DFT results

PET-OMat-S (machine-learned potential) gives Ca2SrBa3 (110) (space group P4/mmm) (13.2 Å thick film) a surface energy σ of 0.2 J m⁻².
r2SCAN+SOC predicts that Nb(Mo) in MAX-phase GaMo2C (sublattice concentration 1/16) has a substitutional energy of -1.0 eV.